{"compound": "hydroxylated α-cristobalite SiO₂(101) (4.9 single silanols/nm²)", "system": "reaction O-[C3H9Si]* + Ru(EtCp)2 → O-Ru(EtCp)* + [C3H9Si]EtCp (Ru(EtCp)2 = bis(ethylcyclopentadienyl)ruthenium) at a full inhibitor layer of (dimethylamino)trimethylsilane (bound by SiMe3(NMe2) + H* → SiC3H9* + C2H7N; 2.5 per nm²), 1.63 nm² periodic slab, gas held at 10 Pa", "method": "transition-state theory on rev-vdW-DF2//r2SCAN+rVV10", "remark": "not checked against measurements; from a constrained structure, not a true saddle; with estimated vibrations", "log10 of the rate constant of the reaction from the adsorbed state in s⁻¹ (250 °C)": -39.1}
{"compound": "non-crystalline HfO₂ with 6.7 surface OH groups per square nanometer", "system": "reaction SiMe2(NMe2)2 → SiMe2(NMe2)* + NMe2* (SiMe2(NMe2)2 = bis(dimethylamino)dimethylsilane), 1.19 nm² periodic slab, gas held at 10 Pa", "method": "transition-state theory on ωB97M-V//r2SCAN+rVV10", "remark": "r2SCAN+rVV10 missed its lab check on sticking probabilities; one patch of a glass that a learned potential made; with estimated vibrations", "log10 of the rate constant of the reaction from the adsorbed state in s⁻¹ (250 °C)": -3.3}